Crystal  System  Functional  Remark  Result
thermal ALD of MoSi2 on Si-terminated hexagonal MoSi2(10-11) from MoCl4, then SiCl4, then H2  doses: 10 Pa for 2 s then 100 Pa for 10 s then 100 Pa for 10 s, with 5 s purges  a mean-field microkinetic model on r²SCAN+rVV10//rev-vdW-DF2 (worse than guessing on published processes)  this model missed its lab check; some by-products' volatility is assumed; saturation is unsure, as dense layers rebuild the surface; no growth of MoSi2; that may be false, as this functional puts deposition too far uphill  net Mo loading per cycle at T = 100 °C 0.00 atoms/nm²; net Si loading per cycle at T = 100 °C 0.00 atoms/nm²
thermal ALD Mo on Mo(111), pulse sequence MoCl4 → O2 → H2  doses: 10 Pa for 2 s then 100 Pa for 10 s then 100 Pa for 10 s, with 5 s purges  a mean-field microkinetic model on optB88-vdW//rev-vdW-DF2 (worse than guessing on published processes)  this model missed its lab check; saturation is unsure, as dense layers rebuild the surface; etching; that may be false, as this functional puts deposition too far uphill  net Mo loading per cycle at T = 400 °C -3.5 atoms/nm²
thermal ALD of Mo3Si on Si-terminated Mo3Si(110) from MoO2Br2, then Si2H6  doses: 10 Pa for 2 s then 100 Pa for 10 s, with 5 s purges  a mean-field microkinetic model on rev-vdW-DF2 (worse than guessing on published processes)  this model missed its lab check; some by-products' volatility is assumed; saturation is unsure, as dense layers rebuild the surface; no growth of Mo3Si, with solid SiO2 favoured; that may be false, as this functional puts deposition too far uphill  net Mo loading per cycle at T = 200 °C 0.00 atoms/nm²; net Si loading per cycle at T = 200 °C 0.00 atoms/nm²; net Mo loading per cycle at T = 300 °C 0.00 atoms/nm²; net Si loading per cycle at T = 300 °C 0.00 atoms/nm²; net Mo loading per cycle at T = 400 °C 0.00 atoms/nm²; net Si loading per cycle at T = 400 °C 0.00 atoms/nm²